Crystal, Case, Theory, Zero-point energy correction to the activation barrier from the adsorbed state [eV], ZPE(TS) − ZPE(separated reactants) [eV], Zero-point correction to the adsorption energy of the unreacted molecule [eV], "Zero-point vibrational energy (ZPVE) correction to the energy of reaction, from separated reactants to separated products [eV]"
(101) surface of α-cristobalite SiO2 with 4.9 Q³ silanols per nm², "reaction Zn-O-H* + ZrCl4 → Zn-O-ZrCl3* + HCl (next cycle's ligand exchange; following O-H* + ZnMe2 → O-ZnMe* + CH4 and then O-ZnMe* + H2O → O-Zn(OH)* + CH4; the grafted Zn is bonded to one O and one OH of the surface), 1.63 nm² cell", r2SCAN+rVV10, -0.13, -0.11, 0.02, -0.12